1. MoP [P6_3/mmc], -2% biaxial strain in the (0001) plane: LDA density of states within about 0.2 eV of the Fermi level 0.419 states/eV per atom, mean Fermi velocity 6.116 10⁵ m/s, energy relative to the unstrained cell 13.57 meV/atom, mean in-plane stress, positive in tension -8.109 GPa
2. WS3 [Pm-3m], +0.5% uniaxial strain along [111]: HSE06 calculated band gap 0.00 eV
3. BaSiO3 [R-3m]: DSH calculated smallest direct gap 7.216 eV
4. Hf3Fe [Pm-3n]: PBEsol (remark: not the ground state) net moment 0.23 μB per atom
5. Sc4SiPS2 [F222]: BEEF-vdW density of states within about 0.4 eV of the Fermi level 0.266 states/eV per atom
6. Ta4W5 [P-3m1]: HSE06 lowest optical phonon at the zone centre (negative if imaginary) 110.0 cm⁻¹
7. WMo3VC5 [Amm2], +2% uniaxial strain along [001]: PBEsol volume 10.1 Å³ per atom
8. TiNb3S4Se4 [P3m1], at 1.5 GPa: r2SCAN+D3(BJ) (remark: doubtful) density of states within about 0.4 eV of the Fermi level 0.362 states/eV per atom
9. Sc6SnGeTe4 [C2/m]: r2SCAN mean distance from the Te site to its 6 nearest neighbours 2.990 Å
10. BaAg2GeS3Se [P21], -3% biaxial strain in the (100) plane, other dimensions held: HSE12 calculated smallest direct gap 1.890 eV
11. AgCdAlTe3 [Cm], -0.8% biaxial strain in the (001) plane: PET-MAD-S 1.6 (machine-learned potential) volume 32.0 Å³ per atom
12. Bi2TeO6 [Aea2], -0.75% biaxial strain in the (001) plane: SCAN calculated smallest direct gap 1.923 eV
13. VCr2Mn3 [P4/mmm], +1.12% shear strain between [001] and [110]: SOGGA density of states within about 0.2 eV of the Fermi level 1.351 states/eV per atom
14. Ti3Ir2NiIn2Si [Amm2], Pm order with 55% unlike pairs: SevenNet-0 (machine-learned potential) (remark: doubtful: a label or description may not fit the structure that was computed) energy relative to the Amm2 order 39.27 meV/atom
15. Sc5Sb4S [I4/m]: PBEsol (remark: without LO-TO splitting) top optical phonon 259 cm⁻¹
16. Cu2Ag [I4/mmm]: rMS-RPBEl density of states within about 0.2 eV of the Fermi level 0.289 states/eV per atom, mean Fermi velocity 10.25 10⁵ m/s